First-principles data

formula & symmetry & method & result & experiment \\
\hline
ZnNiTi$_{2}$C$_{2}$ & P4mm, No. 99 & r²SCAN & density ρ 6.06 g/cm3; ΔE vs. competing phases 148 meV atom⁻¹; cohesive energy 5.71 eV/atom; DOS(E$_{F}$) 0.38 per eV per atom & - \\
Mn$_{2}$Li$_{2}$OTe$_{2}$ & I4/mmm, No. 139 & r²SCAN & density ρ 5.03 g/cm3; ΔE vs. competing phases 18 meV atom⁻¹; cohesive energy 3.63 eV/atom & - \\
Pa$_{2}$SrO$_{6}$ & C2/m, No. 12 & r²SCAN & density ρ 8.67 g/cm3; ΔE vs. competing phases -123 meV atom⁻¹; cohesive energy 7.38 eV/atom & - \\
Au$_{2}$MgCa & P2$_{1}$/m, No. 11 & r²SCAN & density ρ 8.75 g/cm3; ΔE vs. competing phases 34 meV atom⁻¹; cohesive energy 3.36 eV/atom; DOS(E$_{F}$) 0.41 per eV per atom & - \\
elpasolite GaNaRb$_{2}$F$_{6}$ & - & r²SCAN & density ρ 4.27 g/cm3; ΔE vs. competing phases -64 meV atom⁻¹; cohesive energy 4.16 eV/atom & - \\
RuSc$_{3}$C$_{4}$ & Immm, No. 71 & PBE & density ρ 5.09 g/cm3; ΔE vs. competing phases -96 meV atom⁻¹; cohesive energy 6.80 eV/atom; DOS(E$_{F}$) 0.37 per eV per atom & - \\
SrBeScF7 & P21/m & r²SCAN & density ρ 2.84 g/cm3; ΔE vs. competing phases 83 meV atom⁻¹; cohesive energy 5.55 eV/atom & - \\
NaCaPd$_{6}$Ge & R3m & r²SCAN & density ρ 8.09 g/cm3; ΔE vs. competing phases 44 meV atom⁻¹; cohesive energy 3.98 eV/atom; DOS(E$_{F}$) 0.31 per eV per atom & - \\
Ba4CdZnP4 & Cm & r2SCAN+rVV10 & density ρ 4.74 g/cm3; cohesive energy 3.69 eV/atom & - \\
RbCsO & P2$_{1}$/m, No. 11 & r²SCAN & density ρ 4.53 g/cm3; ΔE vs. competing phases 24 meV atom⁻¹ & - \\
SeBr$_{3}$Cl & I$\bar{4}$3m, No. 217 & r2SCAN+D4 & density ρ 3.89 g/cm3; ΔE vs. competing phases 6 meV atom⁻¹ & - \\
orthorhombic CuGeO$_{3}$ & - & r²SCAN & density ρ 5.03 g/cm3; ΔE vs. competing phases 33 meV atom⁻¹; cohesive energy 4.62 eV/atom & density = 5.1 g/cm³ (300 K) \\